First-principles data

Y segregated to the coincidence interface between Mo(001) and TiN(001), substituting on the most compressed Mo site, one solute atom per 0.79 nm², matched at 8:9 surface cells, rotated by 45°, TiN strained by -0.7% and -0.7% by r2SCAN (remark: not checked against measurements; an idealized interface, with no sites tried inside the TiN) => segregation energy relative to a substitutional site in bulk Mo (negative = favorable segregation) -0.44 eV
polar orthorhombic HfO2 (space group 29) with cation-site Sc at 6.25% and compensating O vacancies on 1.56% of the O sublattice, (111) film at -3% biaxial strain, one quasi-random Hf30Sc2O63 cell, uniform polarization reversal with oxygen crossing the cation planes, through Pbcm by HSE06 on r²SCAN+rVV10 geometries (remark: not checked against measurements) => switching barrier Eb 159.8 meV per formula unit
elementary step *Al(CH3CH(CH2)CH3)(Me-amd) → *Al(CH3CH(CH2)CH3) + *Me-amd on the Al/Ru termination of RuAl(110), Me-amd: N,N'-dimethylacetamidinate by RPBE//rev-vdW-DF2 (remark: this method puts whole depositions too far uphill) => ΔE of reaction with adsorbates at infinite separation -0.24 eV
gaseous MoCp2Me, name: bis(cyclopentadienyl)(methyl)molybdenum by binary-encounter-Bethe (BEB) theory on G0W0 levels//ωB97X-D3(BJ) (remark: not checked against measurements) => total electron-impact ionization cross section at 50 eV 34.6 Å², total electron-impact ionization cross section at 70 eV 35.8 Å², total electron-impact ionization cross section at 100 eV 34.3 Å², total electron-impact ionization cross section at 200 eV 26.7 Å², total electron-impact ionization cross section at 500 eV 15.4 Å², total electron-impact ionization cross section at 1000 eV 9.30 Å²